Simulation summary

- Mo1 Nb1 Se8 W2 (Pmm2): LDA D(E) averaged from about 0.4 eV below to about 0.4 eV above EF 0.295 states/eV per atom
- Hf1 N2 Nb1 (P4/mmm), on the lattice of HfZrN2: PBEsol D(E) averaged from about 0.4 eV below to about 0.4 eV above EF 0.424 states/eV per atom
- Cu2SnS3 (dicopper tin trisulfide) (Cm), +1% uniaxial strain along [100]: LDA D(E) averaged from about 0.4 eV below to about 0.4 eV above EF 0.359 states/eV per atom
- As3 B5 Ga1 P3 (P3m1): AM05 D(E) averaged from about 0.4 eV below to about 0.4 eV above EF 0.136 states/eV per atom
- Nb3 O8 Zr1 (Pm), on the lattice of ZrTi3O8: PBEsol D(E) averaged from about 0.4 eV below to about 0.4 eV above EF 0.342 states/eV per atom
- Pt1 S2 Se2 Zr1 (P-3m1), +2.25% shear strain between [1-100] and [11-20]: r2SCAN+D3(BJ) D(E) averaged from about 0.4 eV below to about 0.4 eV above EF 0.108 states/eV per atom
- La1 Os4 Sb12 (Im-3), at 2 GPa: r2SCAN (remark: doubtful) D(E) averaged from about 0.4 eV below to about 0.4 eV above EF 0.311 states/eV per atom
- ordered Pd2Ge0.75Si0.25 (Pmm2), at 16 GPa: LAK D(E) averaged from about 0.4 eV below to about 0.4 eV above EF 0.369 states/eV per atom
- Hf1 Si8 Ti2 Zr1 (Cm), +2.4% biaxial strain in the (001) plane: LAK D(E) averaged from about 0.4 eV below to about 0.4 eV above EF 0.272 states/eV per atom
- S4 Sn1 W1 (Pmma), +0.5% uniaxial strain along [010]: r2SCAN+rVV10 (remark: doubtful: it relaxed to a cell whose proportions differ from the given one's by over 8%) D(E) averaged from about 0.4 eV below to about 0.4 eV above EF 0.287 states/eV per atom, E(ε) − E(0) 0.201 meV/atom, uniaxial normal stress (compression negative) 0.732 GPa
- Mg1 O8 Ti4 (R-3m), +1.5% biaxial strain in the (0001) plane: rSCAN D(E) averaged from about 0.4 eV below to about 0.4 eV above EF 0.323 states/eV per atom, E(ε) − E(0) 4.994 meV/atom, half-trace of the in-plane stress tensor (compression negative) 5.027 GPa
- Hf2 Mo1 Si2 Ti1 (P2_1/m), +2.4% biaxial strain in the (010) plane, other dimensions held: PBE D(E) averaged from about 0.4 eV below to about 0.4 eV above EF 0.603 states/eV per atom, spin polarisation near the Fermi level -11.37 %, maximum site-projected spin moment 0.321 μ_B, E(ε) − E(0) 21.24 meV/atom, half-trace of the in-plane stress tensor (compression negative) 8.123 GPa
- PbRu3O8 (Cmmm), -1% biaxial strain in the (001) plane: PBEsol D(E) averaged from about 0.4 eV below to about 0.4 eV above EF 0.568 states/eV per atom
- C5 Ge1 Pb6 (Pmm2): optB86b-vdW D(E) averaged from about 0.4 eV below to about 0.4 eV above EF 0.122 states/eV per atom
- Co3 Fe1 S8 (R-3), +1% biaxial strain in the (0001) plane: LDA D(E) averaged from about 0.4 eV below to about 0.4 eV above EF 0.545 states/eV per atom, spin polarisation near the Fermi level 32.17 %, maximum site-projected spin moment 0.732 μ_B
- Co1 Ni3 Pt2 Si6 (P4mm), -1% biaxial strain in the (001) plane: r2SCAN D(E) averaged from about 0.4 eV below to about 0.4 eV above EF 0.248 states/eV per atom
- Al2 C4 Ti3 W3 (P-3m1): LDA D(E) averaged from about 0.4 eV below to about 0.4 eV above EF 0.361 states/eV per atom
- Li2TaNbN2Cl2 (P-6m2): PBE+D3(BJ) D(E) averaged from about 0.4 eV below to about 0.4 eV above EF 0.425 states/eV per atom
- SnSi5C2Ge4 (Cm), +0.8% uniaxial strain along [100]: GFN1-xTB (tight binding) D(E) averaged from about 0.4 eV below to about 0.4 eV above EF 0.093 states/eV per atom, E(ε) − E(0) 0.335 meV/atom, uniaxial normal stress (compression negative) 0.684 GPa
- Li2CaSi (P4/mmm), P4/mmm order with 33% unlike pairs: PBE (remark: doubtful) D(E) averaged from about 0.4 eV below to about 0.4 eV above EF 0.532 states/eV per atom
- La1 Ni3 (R-3m), +0.5% biaxial strain in the (0001) plane: PBE (remark: doubtful) D(E) averaged from about 0.4 eV below to about 0.4 eV above EF 0.837 states/eV per atom
- klockmannite copper monoselenide (P6_3/mmc), +0.8% uniaxial strain along [0001]: PBEsol D(E) averaged from about 0.4 eV below to about 0.4 eV above EF 0.328 states/eV per atom, E(ε) − E(0) 0.461 meV/atom, uniaxial normal stress (compression negative) 1.024 GPa
- C6 Ta2 Ti2 V1 Zr1 (P3m1): LDA (VWN) D(E) averaged from about 0.4 eV below to about 0.4 eV above EF 0.316 states/eV per atom
- SnFeGe (Ima2), spins alternating (100) planes: PBEsol (remark: doubtful) D(E) averaged from about 0.4 eV below to about 0.4 eV above EF 0.977 states/eV per atom, energy relative to the ferromagnetically initialized state 180.4 meV per Fe atom